Simulation summary

With HSE06 ΔSCF on r2SCAN+rVV10 geometries, we obtain for a surface Zn atom (bonded to 3 O, and to F of the adsorbate; 1.7 Å below the adsorbate-free surface's top heavy atom) beside intact adsorbed SiF4 on bare, unpassivated amorphous InGaZnO<sub>4</sub> (coverage = 0.86/nm2) (remark: its lab check passed, but had no case like this; one small patch, and a learned potential made the glass; its calibration, in a metal, may not carry over) a Zn 2p3/2 binding energy (referenced to the vacuum level of the adsorbate-free surface, calibrated to one measured line) of 1028.19 eV.